1. diffusion of the interstitial O along the (114)[1-10] symmetric tilt grain boundary in C11b WSi2: r²SCAN (remark: not checked against measurements) ΔE_seg (reference: same defect in bulk WSi2, negative = segregation favored) -2.86 eV
2. diffusion of the pair of substitutional S and a vacancy on Si sites along the coincidence interface of tetragonal WSi2(110) with Ta-terminated WC-type TaN(0001), 4:9 lattice match, 0.2° rotation, strains of 3.1% and 2.3% in TaN: RPBE (remark: the same calculation in r2SCAN missed its lab check; an idealized interface) ΔE_seg (reference: same defect in bulk WSi2, negative = segregation favored) -1.93 eV